| Formula | Case | Theory | Remark | log10 k_forward (s⁻¹) at 125 °C | log10 k_forward (s⁻¹) at 400 °C | log10 of the reverse rate per second at 125 °C | log10 of the reverse rate per second at 400 °C |
|---|---|---|---|---|---|---|---|
| SiO₂ on (001)-oriented Si (structure model 3) | Si dangling bond (backed by three Si, a centre of the Pb family) near the interface, 0.9 Å into the Si from interface 1, total charge 0, reaction: Si-F → bare Si + F in a nearby bond | HISS + transition-state theory with a kT/h prefactor | one path at one site in one model; more than one step, with one saddle converged; a lower spin state wasn't relaxed; not checked against measurements | -27.7 | -10.9 | -4.2 | 3.0 |